(010) BiBrO$_{2}$Sr surface in P2$_{1}$/m, #11, 8.5 Å film | PBEsol+D3(BJ) | conduction band minimum below the vacuum level 2.57 eV
(110) Ag$_{2}$F$_{8}$PdSn surface in P$\bar{1}$, #2, 11.2 Å film | HSEsol | conduction band minimum below the vacuum level 5.07 eV
(001) AsBaCu surface in P2$_{1}$3, #198, 13.2 Å film | DFT-r2SCAN | conduction band minimum below the vacuum level 1.88 eV
MnSbSe$_2$Br in Pnma, (001)-oriented surface, 12.7 Å thick | DFT (LDA) (remark: not the ground state) | conduction band minimum below the vacuum level 4.53 eV
Rb2KOCl in Cmcm, (110) surface, 11.8 Å film | DFT-r2SCAN | conduction band minimum below the vacuum level 0.81 eV
(001) FInO$_{3}$Se surface in P$\bar{1}$, #2, 6.5 Å film | DFT-HSE06 | conduction band minimum below the vacuum level 3.03 eV
InSbSeTe$_{2}$ in R3m, #160, freestanding sheet, 1 layer | rev-vdW-DF2 (remark: doubtful) | conduction band minimum below the vacuum level 4.54 eV
(100) Ag$_{2}$GeSSe$_{2}$ surface in Cmc2$_{1}$, #36, 12.1 Å film | DFT-PBEsol | conduction band minimum below the vacuum level 4.62 eV
(100) BaNiP$_{2}$V surface in I$\bar{4}$m2, #119, 3.9 Å film | DFT-PBEsol | conduction band minimum below the vacuum level 3.93 eV
(010) AsCs$_{2}$Tl surface in P2$_{1}$/m, #11, 9.9 Å film | DFT-r2SCAN | conduction band minimum below the vacuum level 1.67 eV
(100) HKPd surface in Cmcm, #63, 13.6 Å film | DFT (LDA) | conduction band minimum below the vacuum level 3.07 eV
(100) AgAl$_{2}$CuS$_{4}$ surface in I$\bar{4}$2m, #121, 10.6 Å film | DFT-r2SCAN | conduction band minimum below the vacuum level 4.95 eV
Ca4GeS5, (100) film, about 9 Å thick (on the ordered crystal's own axes), with Zn for the outermost Ca | HSEsol | conduction band minimum below the vacuum level 2.97 eV
Bi$_{2}$PbPo$_{4}$ in R$\bar{3}$m, #166, freestanding sheet, 2 layers | DFT (LDA) | conduction band minimum below the vacuum level 4.45 eV
(100) CGeSi$_{2}$ surface in Fmm2, #42, 12.2 Å film | DFT (LDA) | conduction band minimum below the vacuum level 4.19 eV
(100) Cu$_{2}$Ge$_{3}$O$_{8}$ surface in C2/m, #12, 9.6 Å film | DFT-r2SCAN (remark: not the ground state) | conduction band minimum below the vacuum level 5.95 eV
(100) Au$_{5}$BiS$_{4}$ surface in P$\bar{1}$, #2, 8.1 Å film | DFT-PBEsol | conduction band minimum below the vacuum level 4.45 eV
(101) MoO$_{6}$V$_{2}$ surface in P4$_{2}$/mnm, #136, 8.1 Å film | WC | conduction band minimum below the vacuum level 5.34 eV
(11$\bar{2}$0) ordered Mg$_{0.5}$Cd$_{0.25}$Zn$_{0.25}$O surface in P3m1, #156, 6.7 Å film | DFT-PBEsol | conduction band minimum below the vacuum level 4.07 eV
Mg2Cd3Te5 in R3m, (11-20) surface, 4.6 Å film | DFT-PBEsol | conduction band minimum below the vacuum level 3.31 eV
(100) Al$_{2}$As$_{3}$B surface in I$\bar{4}$m2, #119, 7.5 Å film | DFT (LDA) | conduction band minimum below the vacuum level 4.91 eV
(001) Ag$_{2}$Ba$_{2}$S$_{2}$Se surface in C2/m, #12, 5.9 Å film | DFT-HSE06 | conduction band minimum below the vacuum level 2.26 eV
PbS$_{2}$Sn in P2$_{1}$/c, #14, freestanding sheet, 3 layers | DFT (LDA) | conduction band minimum below the vacuum level 3.59 eV
Sn2S3Se in C2/m, sheet, 1 layer | rev-vdW-DF2 | conduction band minimum below the vacuum level 5.51 eV
(001) BaMgS$_{2}$ surface in Pnma, #62, 13.8 Å film | rev-vdW-DF2 (remark: doubtful: the cell's symmetry or starting geometry may have kept it from a lower structure) | conduction band minimum below the vacuum level 3.59 eV
(11$\bar{2}$0) PdSrTe surface in P$\bar{6}$m2, #187, 9.2 Å film | DFT-PBEsol | conduction band minimum below the vacuum level 3.21 eV
(10$\bar{1}$0) F$_{6}$Tl$_{2}$Zr surface in P$\bar{3}$m1, #164, 10.5 Å film | DFT-PBEsol | conduction band minimum below the vacuum level 2.16 eV
InSbSSe2, sheet | SCAN+rVV10 (remark: doubtful) | conduction band minimum below the vacuum level 4.54 eV
BaN$_{2}$Zr, thin (100)-oriented layer, about 10 Å thick, with Sr for the outermost Ba | sX-LDA | conduction band minimum below the vacuum level 1.76 eV
(001) Bi$_{2}$SSe$_{2}$ surface in Pnma, #62, 17.3 Å film | DFT-r2SCAN | conduction band minimum below the vacuum level 4.23 eV
(010) IrSSb surface in Pca2$_{1}$, #29, 18.1 Å film | r²SCAN+rVV10 | conduction band minimum below the vacuum level 4.60 eV
(110) double perovskite Ba$_{2}$NbO$_{6}$Y surface, 8.9 Å film | HSE06@PBE | conduction band minimum below the vacuum level 2.67 eV